Calculated properties

1. gallium arsenate [I-4]: r²SCAN average electron effective mass 0.51 m_0
2. Rh2KAs2 [I4/mmm]: r²SCAN ρph(300 K) along the best-conducting direction (r2SCAN) 16.84 uOhm cm, resistivity anisotropy ρ_max/ρ_min (r2SCAN) 8.57, ρph(77 K) from Ziman's resistivity formula 3.87 uOhm cm, temperature coefficient of the phonon-limited resistivity at 300 K in r2SCAN 0.36 % per K, r2SCAN Drude scattering time τ at 300 K 17.7 fs, plasma energy ħω_p (r2SCAN) 3.40 eV
3. Rb2OTe [P31m]: an optimally tuned hybrid (PBE-based, with a spin-orbit correction) theoretical direct–fundamental bandgap difference (optimally tuned hybrid functional) 0.01 eV
4. Pt6CsP2 [I4/mmm]: r²SCAN D_calc 12.96 g/cm³, E_compound − E_competing phases 7 meV atom⁻¹, cohesion energy 5.07 eV per atom, electronic DOS g(EF) 0.24 per eV per atom
5. CdHgBa2Te4 [P21/m], temperature: 300, bands: hse06, carriers: electrons, doping: 19: r2SCAN's bands fitted to HSE06's (with spin-orbit coupling) Eg used (HSE06+SOC) 1.52 eV
6. CsBrCl4 [P63/mmc]: r²SCAN net magnetization 0.00 μB/atom
7. Ti5AuN4 [R-3m]: r²SCAN net magnetization 0.00 μB/atom
8. Mo3Cs2Te3 [P-6m2]: PBEsol, from the Fermi surface mean plasma frequency 1.97 eV
9. CsPt2S3 [R-3m], start: r²SCAN: G0W0 from r2SCAN minimum direct G0W0 band gap (r2SCAN starting point) 2.23 eV, ΔEg (direct minus fundamental, G0W0 from r²SCAN) 0.00 eV
10. BaSrTiSnO6 [Pmm2]: r2SCAN+rVV10 ΔHf -3.02 eV per atom
11. Mg2Rb2HF5 [P4/mmm]: r²SCAN D_calc 3.90 g/cm³, E_compound − E_competing phases 10 meV atom⁻¹, cohesion energy 4.16 eV per atom
12. YHgBi [P4/nmm]: r2SCAN+rVV10 D_calc 9.80 g/cm³, E_compound − E_competing phases 127 meV atom⁻¹, cohesion energy 3.18 eV per atom, electronic DOS g(EF) 0.36 per eV per atom
13. Al2CaLi [R-3m]: linear response in PBEsol electron-phonon mass enhancement parameter λ 0.39
14. ThSr3N3H [Pm-3m]: HSE theoretical Eg^dir 1.81 eV, D_calc 6.26 g/cm³, E_compound − E_competing phases 76 meV atom⁻¹
15. cesium selenocyanate [P4/nmm]: r2SCAN+rVV10 static dielectric constant ε0 5.2
16. K3V5O14 [P31m]: r²SCAN (remark: without LO-TO splitting) top zone-centre optical mode 1012 cm^-1